Calculated properties

## amorphous In-Ga oxide (In:Ga = 1:5), O atom (bonded to 1 In and 2 Ga at 1.84 to 2.11 Å), defect-free, quenched sample 5
LAK on r²SCAN geometries results
remark: such values missed their lab check; a learned potential made the glass
¹⁷O quadrupole coupling constant (C_Q): 3.92 MHz

## an As vacancy near the interface of HfO2 on GaAs(110), 5.0 Å into the GaAs from interface 1, the upper (110) face of GaAs against HfO2, at a site bonded to 4 Ga
DFT-HSE06 results
remark: one site in one model; a metastable level; the defect moves or rebonds away from this site; this method missed its lab check
ε_vert(-2→-3) − E_VBM(GaAs): 0.96 eV
lattice relaxation energy following the vertical -2 → -3 transition: 0.27 eV
ε_vert(-3→-2) − E_VBM(GaAs): 0.53 eV
lattice relaxation energy following the vertical -3 → -2 transition: 0.16 eV
ΔQ = (Σ m_i ΔR_i²)^½ between charge states -2 and -3: 3.1 amu^½ Å

## β-Si3N4 (0001) with surface densities of 6.0 Si–H and 6.0 NH per square nanometre, recoil ejection of H from the surface, H coordinated to 1 N of the surface and sitting 0.37 Å below the top atom, one run after a 5.23 eV kick straight out along the normal, lateral cell area 1.50 nm², 0 K
r²SCAN molecular dynamics results
perpendicular kinetic energy E_⊥ of H at 1.84 fs: 3.11 eV
perpendicular kinetic energy E_⊥ of H at 4.6 fs: 0.88 eV
perpendicular kinetic energy E_⊥ of H at 10.62 fs: 0.23 eV
perpendicular kinetic energy E_⊥ of H at 18.39 fs: 0.22 eV
perpendicular kinetic energy E_⊥ of H at 26.32 fs: 0.21 eV
perpendicular kinetic energy E_⊥ of H at 34.43 fs: 0.20 eV

## CH3CHOH adsorbed on Ir(111) precovered with 7.8 CO per nm², 1.03 nm² cell
RPBE//rev-vdW-DF2 results
remark: the same calculation in rev-vdW-DF2 missed its lab check on clean surfaces; the layer rearranges into a higher form than its reference, and a lower one may exist
formation energy E_f with respect to gaseous CH4, H2O and H2: 3.51 eV
change in adsorption energy relative to the clean surface (positive = weaker binding): 1.17 eV